Calculated properties

## amorphous In-Ga-Zn oxide (In:Ga:Zn = 5:1:6), In atom (bonded to 6 O; to 5 O without the defect; 3.72 Å from the defect) at an O vacancy (charge +2; the missing O was bonded to 3 In and 1 Ga; nearest metals In at 2.4 Å, In at 2.5 Å, Ga at 2.6 Å, In at 2.8 Å and Zn at 3.4 Å)
r2SCAN results
remark: not checked against measurements; a learned potential made the glass; without the cell's charged background, about 0.2 eV higher per unit of positive charge; with the core hole its sign may differ
initial-state In 1s binding-energy shift (relative to its element's mean in the defect-free film): -0.12 eV
initial-state In 1s binding-energy shift (relative to the same atom without the defect): 0.04 eV